Calculated properties

compound & symmetry & case & theory & remark & result \\
\hline
TaPt3S3Se5 & P3m1 & - & HSE06+D3(BJ) & - & D(E) averaged from about 0.4 eV below to about 0.4 eV above EF 0.242 states/eV per atom \\
Cu2SnSiP4 & C2, monoclinic & - & N12 & doubtful: the average over energy may be far from the value at the Fermi level itself, and can even change the other way & D(E) averaged from about 0.4 eV below to about 0.4 eV above EF 0.456 states/eV per atom \\
CuNbMo14 & Cmmm, orthorhombic & under 6 GPa pressure & DFT-PBEsol & - & D(E) averaged from about 0.4 eV below to about 0.4 eV above EF 0.674 states/eV per atom \\
Mo2WPt6Cu3 & Cmmm, orthorhombic & - & DFT-r2SCAN & - & D(E) averaged from about 0.4 eV below to about 0.4 eV above EF 0.534 states/eV per atom \\
Hf8Ru3Ni & P4/mmm & - & DFT-r2SCAN & - & D(E) averaged from about 0.4 eV below to about 0.4 eV above EF 0.910 states/eV per atom; Hill shear modulus 70.62 GPa; modulus of elasticity (Hill average) 183.3 GPa; C11 287.5 GPa; C12 81.24 GPa; C13 101.8 GPa \\
NbTiSn2Se8 & C2/m, monoclinic & - & DFT-r2SCAN & - & D(E) averaged from about 0.4 eV below to about 0.4 eV above EF 0.379 states/eV per atom \\
dicobalt nitride & Pnnm, orthorhombic & - & DFT-PBEsol & - & D(E) averaged from about 0.4 eV below to about 0.4 eV above EF 0.866 states/eV per atom; Hill shear modulus 99.18 GPa; modulus of elasticity (Hill average) 266.0 GPa; Poisson's ratio (Hill) 0.341; longitudinal wave speed cL in a polycrystal 7.046 km/s; polycrystalline transverse sound velocity 3.460 km/s \\
HfWN2 & P-6, hexagonal & under biaxial strain of +1.6% in the (10-10) plane & WC & - & D(E) averaged from about 0.4 eV below to about 0.4 eV above EF 0.183 states/eV per atom \\